{"formula": "HfTi4N5", "sg": "I4/m", "xc": "PET-OMat-S (machine-learned potential)", "atomic volume [Å³ per atom]": 10.1}
{"formula": "orthorhombic BaI2", "sg": "Pnma", "case": "+1.5% biaxial strain in the (001) plane", "xc": "MACE-MPA-0 (machine-learned potential)", "remark": "without LO-TO splitting", "highest phonon wavenumber at q = 0 (without LO–TO splitting) [cm^-1]": 103}